DFT results

Crystal	Space group	Functional	Result
TaRh2Pt6	P42/mnm	r2SCAN	mean atoms-in-molecules (AIM) basin volume for Ta 11.2 Å³; mean atoms-in-molecules (AIM) basin volume for Rh 13.9 Å³; mean atoms-in-molecules (AIM) basin volume for Pt 16.1 Å³
Ti5MoGa3	P63/mcm	r2SCAN	mean atoms-in-molecules (AIM) basin volume for Ti 12.2 Å³; mean atoms-in-molecules (AIM) basin volume for Mo 18.7 Å³; mean atoms-in-molecules (AIM) basin volume for Ga 20.7 Å³
MnRhGa	P63/mmc	r2SCAN	mean atoms-in-molecules (AIM) basin volume for Mn 11.4 Å³; mean atoms-in-molecules (AIM) basin volume for Rh 18.3 Å³; mean atoms-in-molecules (AIM) basin volume for Ga 12.8 Å³
TaNi15Zn4	P4/mmm	r2SCAN	mean atoms-in-molecules (AIM) basin volume for Ta 12.1 Å³; mean atoms-in-molecules (AIM) basin volume for Ni 11.3 Å³; mean atoms-in-molecules (AIM) basin volume for Zn 10.5 Å³
Mg2GaAs	R-3m	r2SCAN	mean atoms-in-molecules (AIM) basin volume for Mg 6.9 Å³; mean atoms-in-molecules (AIM) basin volume for Ga 29.0 Å³; mean atoms-in-molecules (AIM) basin volume for As 43.3 Å³
Y2Zn5Ga3	Ibam	r2SCAN	mean atoms-in-molecules (AIM) basin volume for Y 16.7 Å³; mean atoms-in-molecules (AIM) basin volume for Zn 17.1 Å³; mean atoms-in-molecules (AIM) basin volume for Ga 19.9 Å³
Ni2TaGa	Fm-3m	r2SCAN	mean atoms-in-molecules (AIM) basin volume for Ni 12.8 Å³; mean atoms-in-molecules (AIM) basin volume for Ta 13.4 Å³; mean atoms-in-molecules (AIM) basin volume for Ga 12.9 Å³
ScNiPt4Ga2	P4/mmm	r2SCAN	mean atoms-in-molecules (AIM) basin volume for Sc 9.1 Å³; mean atoms-in-molecules (AIM) basin volume for Ni 10.6 Å³; mean atoms-in-molecules (AIM) basin volume for Pt 18.7 Å³; mean atoms-in-molecules (AIM) basin volume for Ga 11.4 Å³
Mg7Ag2Au2	Imm2	r2SCAN	mean atoms-in-molecules (AIM) basin volume for Mg 7.1 Å³; mean atoms-in-molecules (AIM) basin volume for Ag 34.9 Å³; mean atoms-in-molecules (AIM) basin volume for Au 45.1 Å³
Tc2H	P-3m1	r2SCAN	mean atoms-in-molecules (AIM) basin volume for Tc 13.6 Å³; mean atoms-in-molecules (AIM) basin volume for H 3.0 Å³
C12H8Cu3N14O6	P-1	r²SCAN+rVV10	mean atoms-in-molecules (AIM) basin volume for Cu 9.9 Å³; mean atoms-in-molecules (AIM) basin volume for C 9.7 Å³; mean atoms-in-molecules (AIM) basin volume for O 15.1 Å³; mean atoms-in-molecules (AIM) basin volume for N 13.0 Å³; mean atoms-in-molecules (AIM) basin volume for H 6.0 Å³
NH4NO3 phase II	-	r²SCAN+rVV10	mean atoms-in-molecules (AIM) basin volume for N 9.8 Å³; mean atoms-in-molecules (AIM) basin volume for H 2.5 Å³; mean atoms-in-molecules (AIM) basin volume for O 14.5 Å³